Formula	System	Method	Remark	Result
hcp Ru (10-12)[1-210] symmetric tilt grain boundary containing Rh	one solute atom per 0.69 nm²	RPBE	the same calculation in r2SCAN missed its lab check	segregation energy from a substitutional site in bulk Ru (negative if bound) (most stable site) -0.09 eV
non-crystalline In–Ga–Zn oxide with [In]:[Ga]:[Zn] = 2:1:3	metal with a share of the trapped electrons at interstitial H (charge -1; with two electrons trapped on metals)	DFT (r2SCAN)	such values missed their lab check, which had only other elements; a learned potential made the glass; some sites may ionize in a larger cell; some sites aren't minima in HSE06; most sites include a lasting rearrangement of the glass; most sites are probably less stable than at charge +1	size of the quadrupole coupling C_Q of ¹¹⁵In (mean over 29 sites where that is In) 311 MHz; size of the quadrupole coupling C_Q of ¹¹⁵In (lowest of 29 sites where that is In) 150 MHz; size of the quadrupole coupling C_Q of ¹¹⁵In (highest of 29 sites where that is In) 543 MHz; scatter (1σ) of the size of the quadrupole coupling C_Q of ¹¹⁵In (over 29 sites where that is In) 103 MHz; size of the quadrupole coupling C_Q of ¹¹⁵In (mean over the 6 sites where it's bonded to 3 O) 287 MHz; size of the quadrupole coupling C_Q of ¹¹⁵In (mean over the 15 sites where it's bonded to 4 O) 306 MHz
interstitial F in the subsurface of Al-terminated Al₃Ti(110)	1.4 F atoms/nm², most stable site up to 2.15 Å deep	r2SCAN+rVV10 on rescaled rev-vdW-DF2 geometries	the same calculation in rev-vdW-DF2 missed its lab check on pure metals	absorption energy (F taken from gaseous HF minus ½ H2, negative if exothermic) 0.48 eV; energy relative to F on the surface 2.09 eV
(000-1) face of 4H-SiC with one hydrogen atom bonded to every surface carbon atom	etch step (*Si)2CH2 + H(g) → (*Si)CH3 + *Si• (H• breaking the C-Si back bond, from the C side; once the site has reacted with 1 H2), 0.98 nm² cell	transition-state theory on RPBE//r2SCAN+rVV10	r2SCAN+rVV10 missed its lab check on barriers; a lower path may exist; for an etchant aimed at that atom, though a free one may go elsewhere; on the hexagonally stacked one of this polytype's two terraces; semilocal DFT tends to lower or remove radicals' barriers	log10 of the rate of crossing the barrier in s⁻¹ (from the gas at 1 Torr, per free site, 25 °C) -1.3; log10 of the rate of crossing the barrier in s⁻¹ (from the gas at 1 Torr, per free site, 250 °C) 1.4; log10 of the rate of crossing the barrier in s⁻¹ (from the gas at 1 Torr, per free site, 600 °C) 2.9